Computed values

| Formula | System | Method | Remark | Result |
|---|---|---|---|---|
| amorphous InGaZnO4 (cooled at 270 K/ps) | 24 Zn atoms, defect-free, quenched sample 1 | r²SCAN | not checked against measurements; a learned potential made the glass | mean Zn 1s core-level binding-energy shift in the initial-state approximation for the 21 sites bonded to 4 O, with respect to the mean of all Zn sites -0.05 eV |
| amorphous In-Ga-Zn oxide (In:Ga:Zn = 3:1:2) | 24 Zn atoms, defect-free, quenched sample 6 | r²SCAN | not checked against measurements; a learned potential made the glass | mean Zn 1s core-level binding-energy shift in the initial-state approximation for the 15 sites bonded to 4 O, with respect to the mean of all Zn sites 0.07 eV; mean Zn 1s core-level binding-energy shift in the initial-state approximation for the 7 sites bonded to 5 O, with respect to the mean of all Zn sites -0.12 eV |
| amorphous In-Ga-Zn oxide (In:Ga:Zn = 2:1:1) | 18 Zn atoms, defect-free, quenched sample 7 | r²SCAN | not checked against measurements; a learned potential made the glass | mean Zn 1s core-level binding-energy shift in the initial-state approximation for the 14 sites bonded to 4 O, with respect to the mean of all Zn sites -0.05 eV; mean Zn 1s core-level binding-energy shift in the initial-state approximation for the 3 sites bonded to 5 O, with respect to the mean of all Zn sites 0.00 eV |